A neutral titanium vacancy (site 1 of 2) in Ti3Ta2NbRu6 (space group I4/mmm, no. 139) (24-atom cell) was studied in r2SCAN+SOC, where its DOS within ~0.4 eV of E_F equals 0.513 states/eV per atom. A neutral boron-on-nickel antisite defect (site 2 of 3) in Ni7B3 (space group P6_3mc, no. 186) (40-atom cell) was studied in DFT-HSE06, where its DOS within ~0.4 eV of E_F equals 0.350 states/eV per atom. Within MS1, Y4N2STe2 (space group C2/m, no. 12) (remark: doubtful: it includes the strain energy of another functional's geometry) is found to have an enthalpy of formation of -1.82 eV per atom. Phosphorus-site nitrogen (next to 4 Ga) in In2Ga4P5As (space group R3, no. 146) (1 in 10) was studied in DFT-r2SCAN, where its substitution energy equals 1.61 eV.